Calculated properties

Calculations on trigonal SrMgPI(0001) (P3m1) with r²SCAN (remark: may be polar) yield a surface energy of 0.50 J m-2.
Calculations on trigonal barium zinc sulfide BaZnS2(10-10) (P3_121) with r²SCAN yield a surface energy of 0.58 J m-2.
With r²SCAN+rVV10, we obtain for orthorhombic B5As3S3(210) (Pna2_1) a surface energy of 1.01 J m-2.
Calculations on rhombohedral Ca2Bi12Se7S14 (R-3) with r²SCAN+rVV10 yield a cell volume per atom of 26.7 Å³ per atom.
Calculations on rhombohedral magnesium tin selenide MgSn4Se5 (R-3m) with HSE06 yield a computed E_gap of 0.00 eV.
With r²SCAN, we obtain for a neutral Vac_Ni center in hexagonal Hf-Ni-Pd compound Hf2Ni3Pd3 (P6_3/mmc) a change in net magnetic moment per vacancy of 0.00 μ_B.
With HSE06, we obtain for monoclinic Sn(SO4)2 (P2_1/c) an E_form of -1.37 eV/atom. Experiment gives Sn(SO4)2 (phase not stated) a formation enthalpy of -1644.2 kJ/mol (298 K).
Calculations on monoclinic scandium gallium oxide ScGa3O6 (P2_1/m) with r²SCAN yield an E_form of -2.52 eV/atom.